DFT results

r²SCAN gives SrIn5 (P6/mmm) (+2.25% shear deformation between [11-20] and [0001]) a density of states N(E) averaged over approximately E_F ± 0.2 eV of 0.469 states/eV per atom, an E(ε) − E(0) of 0.826 meV per atom and a stress in shear of 0.414 GPa.

GGA-PBEsol gives Ta2Li (P2_1/m) (under 10 GPa pressure) a density of states N(E) averaged over approximately E_F ± 0.2 eV of 0.854 states/eV per atom.

LDA gives Ta2Zr2Ru (I4/mmm) (in the unit cell of Ta2Nb2Ru) a density of states N(E) averaged over approximately E_F ± 0.2 eV of 0.921 states/eV per atom.

LDA predicts that SrYAl4 (F-43m) ((110) plane strained biaxially by +1%) has a density of states N(E) averaged over approximately E_F ± 0.2 eV of 0.569 states/eV per atom, an E(ε) − E(0) of 1.944 meV per atom and a direction-averaged in-plane stress σ_ip (positive for tension) of 1.467 GPa.

BLYP gives BaLiSi (P6_3/mmc) a density of states N(E) averaged over approximately E_F ± 0.2 eV of 1.557 states/eV per atom.

WC gives YCu2Al3 (P6/mmm) (+1.5% shear strain between [0001] and [11-20]) a density of states N(E) averaged over approximately E_F ± 0.2 eV of 0.267 states/eV per atom.

GGA-PBEsol gives BaIn2 (Imma) ((001) plane strained biaxially by -0.75%) a density of states N(E) averaged over approximately E_F ± 0.2 eV of 0.243 states/eV per atom, an E(ε) − E(0) of 0.686 meV per atom and a direction-averaged in-plane stress σ_ip (positive for tension) of -0.489 GPa.

r²SCAN+SOC predicts that TaNbC (P31m) has a density of states N(E) averaged over approximately E_F ± 0.2 eV of 0.347 states/eV per atom.

GGA-PBEsol predicts that Mg2RuGa3 (R-3m) has a density of states N(E) averaged over approximately E_F ± 0.2 eV of 0.381 states/eV per atom, a polycrystalline shear modulus in the Voigt-Reuss-Hill approximation of 61.53 GPa, a Young's modulus E in the Hill approximation of 153.9 GPa, an elastic stiffness coefficient c11 of 159.6 GPa, an elastic stiffness coefficient c12 of 57.68 GPa and an elastic stiffness coefficient c13 of 67.26 GPa.

r²SCAN+SOC gives Nb3W (Fm-3m) a density of states N(E) averaged over approximately E_F ± 0.2 eV of 1.077 states/eV per atom and a mean carrier speed at the Fermi energy of 5.890 10⁵ m/s.

GGA-PBEsol predicts that Nd3SrN (Pm-3m) has a density of states N(E) averaged over approximately E_F ± 0.2 eV of 5.687 states/eV per atom, a DOS spin polarization near E_F of 85.94 % and a max. atomic spin moment m_s of 3.311 μ_B.

AM05 gives LiAgCu (P3m1) (on the lattice of PdAgCu) a density of states N(E) averaged over approximately E_F ± 0.2 eV of 0.293 states/eV per atom and a mean carrier speed at the Fermi energy of 10.12 10⁵ m/s.

TM gives AgTaCu2 (P-6m2) a density of states N(E) averaged over approximately E_F ± 0.2 eV of 0.544 states/eV per atom and a mean carrier speed at the Fermi energy of 5.298 10⁵ m/s.

rSCAN gives Cu2In2Sn (P-3m1) a density of states N(E) averaged over approximately E_F ± 0.2 eV of 0.311 states/eV per atom.

GGA-PBEsol predicts that CaRh3Ga2 (P6/mmm) (in the unit cell of LaRh3Ga2) (remark: doubtful) has a density of states N(E) averaged over approximately E_F ± 0.2 eV of 0.551 states/eV per atom.

v2-sregTM predicts that PdNi2Al (P4/mmm) (under 7.5 GPa pressure) has a density of states N(E) averaged over approximately E_F ± 0.2 eV of 0.654 states/eV per atom, a mean carrier speed at the Fermi energy of 3.113 10⁵ m/s, a DOS spin polarization near E_F of -60.67 % and a max. atomic spin moment m_s of 0.373 μ_B.

GGA-PBEsol gives Mg2PtRhCu4 (I4/mmm) a density of states N(E) averaged over approximately E_F ± 0.2 eV of 0.309 states/eV per atom.

r²SCAN gives Ru3Ga (I4/mmm) a density of states N(E) averaged over approximately E_F ± 0.2 eV of 1.106 states/eV per atom and a mean carrier speed at the Fermi energy of 3.713 10⁵ m/s.

HSE03 predicts that GeSi7C2 (R3m) has a density of states N(E) averaged over approximately E_F ± 0.2 eV of 0.050 states/eV per atom.

r²SCAN+D3(BJ)-ATM predicts that Rb2BaPtO4 (I-4m2) has a density of states N(E) averaged over approximately E_F ± 0.2 eV of 1.339 states/eV per atom.

r²SCAN+rVV10 gives MoRu4Co (R3) (biaxially strained by +1.6% in the (0001) plane, cell otherwise fixed) a density of states N(E) averaged over approximately E_F ± 0.2 eV of 1.184 states/eV per atom, an E(ε) − E(0) of 15.14 meV per atom and a direction-averaged in-plane stress σ_ip (positive for tension) of 10.91 GPa.

WC predicts that Ca2IrCuN2 (Pmmm) has a density of states N(E) averaged over approximately E_F ± 0.2 eV of 0.310 states/eV per atom.

OFR2 gives LaCuSn (F-43m) a density of states N(E) averaged over approximately E_F ± 0.2 eV of 0.092 states/eV per atom.

OFR2 predicts that ScBiS2 (C2/c) has a density of states N(E) averaged over approximately E_F ± 0.2 eV of 0.128 states/eV per atom.

HSE06 gives AgPt (P4/nmm) (in the unit cell of RuPt) a density of states N(E) averaged over approximately E_F ± 0.2 eV of 0.345 states/eV per atom and a mean carrier speed at the Fermi energy of 9.797 10⁵ m/s.

GGA-PBEsol predicts that VNi5 (Cmmm) has a density of states N(E) averaged over approximately E_F ± 0.2 eV of 1.094 states/eV per atom, a polycrystalline shear modulus in the Voigt-Reuss-Hill approximation of 106.7 GPa, a Young's modulus E in the Hill approximation of 278.4 GPa, a Poisson's ratio ν_H in the Hill approximation of 0.305, a speed of sound (longitudinal, polycrystalline) of 6.508 km/s and a speed of sound (shear waves, polycrystal) of 3.448 km/s.

OFR2 gives Mo2GaC (C2/m) a density of states N(E) averaged over approximately E_F ± 0.2 eV of 0.908 states/eV per atom and a mean carrier speed at the Fermi energy of 3.431 10⁵ m/s.

HSE06 predicts that La4Cu2O (I4/mmm) has a density of states N(E) averaged over approximately E_F ± 0.2 eV of 0.674 states/eV per atom, a polycrystalline shear modulus in the Voigt-Reuss-Hill approximation of 22.72 GPa, a Young's modulus E in the Hill approximation of 60.55 GPa, an elastic stiffness coefficient c11 of 96.29 GPa, an elastic stiffness coefficient c12 of 35.03 GPa and an elastic stiffness coefficient c13 of 47.72 GPa.

optB86b-vdW gives LaScPt2 (Amm2) (on the lattice of LaYPt2) a density of states N(E) averaged over approximately E_F ± 0.2 eV of 0.776 states/eV per atom and a mean carrier speed at the Fermi energy of 3.730 10⁵ m/s.

r²SCAN gives Mg2ScAu (P4mm) a density of states N(E) averaged over approximately E_F ± 0.2 eV of 0.413 states/eV per atom, an isotropically averaged Drude plasma energy of 4.793 eV, an ab-plane unscreened plasma frequency of 4.776 eV, a c-axis Drude plasma frequency of 4.829 eV, a ρ × λ (directional average) of 14.25 10⁻¹⁶ Ω m² and an in-plane ρ_0 × λ (⊥ c) of 14.58 10⁻¹⁶ Ω m².

r²SCAN gives Mo3Cu (Immm) a density of states N(E) averaged over approximately E_F ± 0.2 eV of 0.743 states/eV per atom, a mean carrier speed at the Fermi energy of 4.225 10⁵ m/s, an isotropically averaged Drude plasma energy of 5.492 eV and a ρ × λ (directional average) of 8.465 10⁻¹⁶ Ω m².

HISS gives HgSn4SeTe4 (I4mm) a density of states N(E) averaged over approximately E_F ± 0.2 eV of 0.199 states/eV per atom.